otherwise clean Si(001)-(2×1) surface, band of the bend of CH bonded to three Si (2 modes per cell) at the reacting site before the step Cl* + H* → HCl(g) (at neighbouring atoms of two dimers in one row (Si-Cl and C-H)), simulation cell of 2.4 nm²
functional: r2SCAN+rVV10
remark: not checked against measurements
IR intensity per cell with the field normal to the surface: 0.3 km/mol

a-SiO$_{2}$ (4.1 OH/nm²), band of the torsion of OH bonded to Si (one mode per cell) at the reacting site before the step O-H* + O-MoOCl3* → (O)2MoOCl2* + HCl (earlier: MoOCl4 binds at O-H and loses Cl as HCl), simulation cell of 1.5 nm²
functional: r2SCAN+rVV10
remark: not checked against measurements; one small patch, and a learned potential made the glass; less sure, as it couples to atoms that were held
IR intensity per cell with the field normal to the surface: 19 km/mol

(0001) face of beta-Si$_{3}$N$_{4}$ carrying 6.0 NH$_{2}$ sites and 6.0 NH sites per nm², band of the wag of NH2 bonded to Hf and Si (one mode per cell) at the reacting site after the step N-Hf(NH2)(NEtMe)2* + NH3 → N-Hf(NH2)2(NEtMe)* + HNEtMe (earlier: Hf(NEtMe)4 binds at N-H and loses NEtMe as HNEtMe, then NH3 replaces the grafted group's NEtMe with NH2, releasing HNEtMe), simulation cell of 1.5 nm²
functional: r2SCAN+rVV10
remark: not checked against measurements; the product may have lower forms
IR intensity per cell with the field normal to the surface: 46 km/mol